reaction IrF* → Ir* + F* on Ir(211) precovered with 7.3 CO per nm², supercell area of 1.09 nm²; RPBE//rev-vdW-DF2 (remark: the layer rearranges into a lower form than its reference; the layer has a lower arrangement that the search missed); reverse activation energy relative to the separately adsorbed products 0.23 eV
gas-phase reaction HF + SiCl(OSiH3)3 → HCl + SiF(OSiH3)3, second reactant: a molecular model of a chloride; surface modeled: silica; ωB97X-D3(BJ); molar activation entropy from infinitely separated reactants along the singlet reaction path at 1 bar and 298 K -175.9 J/(mol K); ZPVE term in the enthalpy barrier for the singlet channel with respect to infinitely separated reactants 5.7 kJ mol⁻¹
B2C2Y (P4/mbm, No. 127), r²SCAN geometry; r²SCAN; ballistic conductance per unit area across the (001) plane 0.542 ×10¹⁵ S/m²; ballistic conductance per unit area across the (100) plane 0.497 ×10¹⁵ S/m²; ballistic conductance per unit area across the (110) plane 0.503 ×10¹⁵ S/m²; ballistic conductance per unit area across the (101) plane 0.504 ×10¹⁵ S/m²; ballistic conductance per unit area across the (111) plane 0.508 ×10¹⁵ S/m²
gas-phase dissociative electron attachment e⁻ + Hf(NMe2)(OEt) → Hf(NMe2) + OEt⁻; PBE0-D3(BJ)//ωB97X-D3(BJ) (remark: not checked against measurements); Eth (thermochemical, 0 K) 3.49 eV
(223) cobalt disilicide surface, CaF2 type, unreconstructed, vicinal of (111), intact Si-Co-Si terrace layer, 3rd lowest-energy edge (PBEsol, midpoint μ), min. CN = 4 at Co, ΔN_Si = −1 per period vs. bulk + terraces; r2SCAN+rVV10 on rescaled PBEsol geometries (remark: not checked against measurements); E_vac − EF 4.83 eV
gaseous BiPh2⁺, singlet, cation of: diphenylbismuth; ωB97X-D3(BJ); stockholder (Hirshfeld) charge on Bi 0.73 e; Hirshfeld charge on each phenyl ligand 0.13 e
the gas-phase ion-pair formation e⁻ + TaCl5(NMe3) → TaCl5⁻ + NMe3⁺ + e⁻; r2SCAN-D4//ωB97X-D3(BJ) (remark: not checked against measurements); Eth (thermochemical, 0 K) 6.10 eV
gas-phase dissociation InMe2(vinyl)⁻ → InMe(vinyl)⁻ + CH3; ωB97M-V//ωB97X-D3(BJ) (remark: not checked against measurements); dissociation energy (T = 0 K) 1.67 eV
bare TiN(100), C atom (bonded to 3 H and C) of intact adsorbed SiMe3(OEt), coverage 0.86 per nm²; RPBE ΔSCF on r2SCAN+rVV10 geometries (remark: its lab check passed, but had no case like this; the hole is probably overscreened in this small cell); Fermi-referenced C 1s XPS binding energy calibrated to a single measured peak 286.32 eV
yttrium monosilicide (Cmcm, No. 63), Si–vacancy pair on the Y sublattice; r²SCAN (remark: not checked against measurements; a lower path may exist); migration volume for diffusion along [100] 5.0 Å³; ν0 (Vineyard), a-axis hop 15 THz; magnitude of the imaginary frequency at the saddle point for migration along a 1.5 THz
bare InP(110) following hydrogen adsorption, 10.9 × 10¹⁴ cm⁻² H added, 1.47 nm² supercell; r2SCAN+rVV10 (remark: a rebuilt layer, which a real surface needn't reach); mean net atomic charge (Bader) before modification, surface P that gains 1 added H neighbours -0.86 e; ⟨q_Bader⟩ after modification, surface P coordinated by 1 added H -0.17 e; mean P–In back-bond length before modification, for back bonds that stay intact, surface P bonded to 1 of the added H 2.535 Å; mean d(P–In) of intact back bonds, post-modification, surface P with 1 added H 2.572 Å
Al(acac) adsorbed on Ni(111), acac: acetylacetonate; rev-vdW-DF2; minimum bond length from adsorbed-species aluminum to surface nickel 2.33 Å; max. C-C bond length (adsorbate) 1.49 Å; d_Al–O of the adsorbed species 1.83 Å; d_C–O of the adsorbed species 1.30 Å
monoclinic hafnium oxide, O self-interstitial complexed with Ti on the Hf site, 0 charge state, on the oxygen site with 3 hafnium neighbors between 2.04 and 2.14 Å; r²SCAN; Bader atomic charge at a single O site (distance to defect centre: 2.6 Å) -1.19 e; Bader atomic charge at a single Hf site (distance to defect centre: 2.6 Å) 2.64 e; Bader atomic charge at a single O site (distance to defect centre: 3.0 Å) -1.28 e; Bader atomic charge at a single O site (distance to defect centre: 3.2 Å) -1.31 e; Bader atomic charge at a single O site (distance to defect centre: 3.3 Å) -1.32 e; Bader atomic charge at a single O site (distance to defect centre: 3.4 Å) -1.35 e
reaction Al(dmap)Cl* → AlCl* + dmap* on Al-terminated θ-CuAl2(001), dmap: 1-dimethylamino-2-propoxide; rev-vdW-DF2 (remark: this method puts whole depositions too far uphill); surface reaction energy ΔE, each adsorbate in its own cell 0.41 eV
W⁻ production from gas-phase WH by electron attachment with H atom loss; B2GP-PLYP-D3(BJ)//ωB97X-D3(BJ) (remark: not checked against measurements); Eth (thermochemical, 0 K) 1.84 eV
clean α-Al2O3(0001) surface, ordered monolayer of the sulfonic acid C4H10O3S (R-SO3H → RSO3* + H*, R = butyl, H* on a surface anion); rev-vdW-DF2 (remark: this kind of calculation missed its lab check); grafting density giving the lowest per-molecule energy (of 2.56, 3.41 and 5.11) 2.56 molecules/nm²
AlF2 + Cl⁻ channel of DEA to gaseous AlF2Cl; CCSD(T)//ωB97X-D3(BJ) (remark: not checked against measurements); Eth (thermochemical, 0 K) 1.47 eV
aqueous conversion of [WO(H2PO4)2(OH)2(H2O)] (octahedral, singlet, ligand bound by 2 phosphoryl O, protonated at phosphoryl O ×4) to [WO2(H2PO4)(H3PO4)(OH)(H2O)] (octahedral, singlet, ligand bound by 2 phosphoryl O, protonated at phosphoryl O ×5), balanced by liquid water; ligand, in any protonation state: phosphate; ωB97M-V/SMD//B3LYP-D4 with 12 explicit outer waters and a learned potential's vibrations (remark: not checked against measurements; unsure by about 10 kJ/mol); ΔG° at 25 °C 13.0 kJ mol⁻¹
gas-phase dissociative electron attachment e⁻ + SiHMe → SiMe + H⁻; ωB97M-V//ωB97X-D3(BJ) (remark: not checked against measurements); Eth (thermochemical, 0 K) 2.50 eV
dimer-reconstructed Si(100)-(2×1) surface with each dimer atom capped by one H, etch step (*Si)2(*SiH)SiF + HCl(g) → (*Si)2SiClF + *SiH2 (HCl breaking the Si-Si dimer bond), 1.18 nm² supercell; transition-state theory on ωB97M-V//r2SCAN+rVV10 with a CCSD(T) cluster correction (remark: r2SCAN+rVV10 missed its lab check on barriers); common logarithm of the reaction frequency per free site in s⁻¹ at 25 °C, gas supplied at 1 Torr -20.3; common logarithm of the reaction frequency per free site in s⁻¹ at 250 °C, gas supplied at 1 Torr -10.3; common logarithm of the reaction frequency per free site in s⁻¹ at 600 °C, gas supplied at 1 Torr -4.8; log10 k (k in s⁻¹) at 25 °C, starting from the adsorbed state -14.4; log10 k (k in s⁻¹) at 250 °C, starting from the adsorbed state -3.0
defect complex V_O + 2 Cl near the heterointerface of an amorphous SiO2 film on amorphous InGaZnO4, 0.8 Å into the a-InGaZnO4 from interface 1; HSE (remark: one site in one model; includes a wider rearrangement of the stack; not checked against measurements); −ΔE for the capture of 2 free Cl atoms, with q = 0 before and after capture 5.71 eV
second intermediate in the aqueous cleavage of the Si-N bond of Si(NH2)2(OH)-NHSiH3 (a cluster model of silicon nitride) by H2O2 (keeping its O-O bond), 3 further explicit waters, etchant at 1 mol/L, associative path; at this point: adduct; ωB97M-V/SMD//B3LYP-D4; Wiberg index of the scissile Si–N bond to the leaving group 0.46; IAO-derived charge of the silicon center 1.76 e; IAO charge on the leaving N -0.96 e
intermediate complex in the gas-phase protolytic reaction between RhCl(CO)2 and N2H4 forming Rh(NH2NH)(CO)2 and HCl, total spin 0, its only reacting bonds being the reactant-side H-N and the product-side Rh-N; PW6B95-D3(BJ)//ωB97X-D3(BJ) (remark: not checked against measurements); ΔH_298 with respect to the isolated reactants -58.9 kJ mol⁻¹
grain boundary diffusion of Ag along the Σ7 (321)[-111] symmetric tilt boundary in fcc Au; RPBE (remark: the same calculation in r2SCAN missed its lab check; may depend on the cell's width); minimum activation energy over directions, referenced to bulk diffusion -0.19 eV; ΔQ + E_seg for the direction of lowest activation energy, with ΔQ = Qgb − Q_bulk -0.20 eV